PBEsol run on silicon (Si) (space group Fd-3m), ordered substitutional alloy with B occupying 1/16 of the Si sites, neutral Si15B supercell, space group F-43m, (111)[11-2] shear, all other stress components relaxed finished: τ_true at shear strain γ = 35% = 6.52 GPa
PBEsol run on AlN (space group P63mc), ordered alloy with B on 1 of 6 Al sites, wurtzite structure, neutral Al5BN6 cell of symmetry P31m, in shear on (10-10) along [-12-10], other stresses relaxed finished: τ_true at shear strain γ = 21% = 18.6 GPa, τ_true at shear strain γ = 24.5% = 18.3 GPa